{"formula": "Ca4Bi2O", "sg": "I4/mmm, tetragonal", "case": "+1% uniaxial deformation along [100]", "xc": "HSE12", "calculated minimum direct band gap [eV]": 2.002}
{"formula": "ordered Cd0.5Mg0.5Se", "sg": "P3m1, trigonal", "case": "+2.4% shear, axes [11-20] and [1-100]", "xc": "GGA-PBEsol", "calculated band gap E_g [eV]": 1.2}